formula  symmetry  case  measured  method  result
Fe2TiO5  Cc  -  Fe2TiO5 (pseudobrookite, Cmcm): refractive index = 2.39 (at 589 nm)  HSE06, on the structure from r2SCAN+U, of the electrons alone, at long wavelengths  optical anisotropy Δn 0.067; index of refraction 2.384
HgTe  F-43m  temperature: 300  -  Boltzmann equation in r2SCAN+rVV10  mean relative spectral width of the phonon modes at 300 K from Boltzmann transport theory at the r²SCAN level 10.38 %
Y2InN3  Immm  -  -  r2SCAN  elastic shear modulus 101 GPa; elastic modulus 254 GPa
Ba4BiZr2SbO12  R3  -  -  r2SCAN with independent particles and HSE06's gap, at 589 nm  Δn at 589 nm (for hν < direct Eg) 0.020; refractive index at 589 nm (for photon energies below the direct gap) 2.15
GaSi4As  Imm2  -  -  r2SCAN  D_calc 3.39 g/cm^3; ΔE vs. competing phases 63 meV atom⁻¹; atomization energy per atom 4.15 eV/atom
Bi2In4S9  P21/m  -  -  r2SCAN+rVV10  heat of formation -0.7 eV/atom
ordered Mg0.75Hg0.25Te  I-42m  -  -  r2SCAN+rVV10  atomic volume 34 A^3/atom
ordered Mg0.2Zn0.8S  P3m1  (11-20) slab  -  r2SCAN  surface energy σ 0.5 J/m^2